hexagonal krypton (Kr) (space group P63/mmc), uniaxial strain ∥ [1-100]: -1% by ωB97X => calculated band gap 12.92 eV; vs measured: unstrained Kr (solid): band gap 11.6 eV (ionization to conduction band bottom)
trigonal AsAlNSb (space group P3m1), cell parameters taken from InAlNSb by PBEsol (remark: doubtful) => mean Fermi velocity 7.273 10⁵ m/s
trigonal Cs2YScSe4 (space group P-3m1), cell parameters taken from Cs2YScS4 by r2SCAN => elastic constant C33 122.6 GPa, elastic constant C44 40.31 GPa, Poisson's ratio (Hill average) 0.291, longitudinal speed of sound in a polycrystal 4.459 km/s, transverse speed of sound in a polycrystal 2.420 km/s, elastic Debye temperature 266.1 K
tetragonal Mg2Cd3Se5 (space group I-4m2) by PBEsol => elastic constant C33 59.41 GPa, elastic constant C44 21.96 GPa, Poisson's ratio (Hill average) 0.362, longitudinal speed of sound in a polycrystal 3.843 km/s, transverse speed of sound in a polycrystal 1.785 km/s, elastic Debye temperature 198.8 K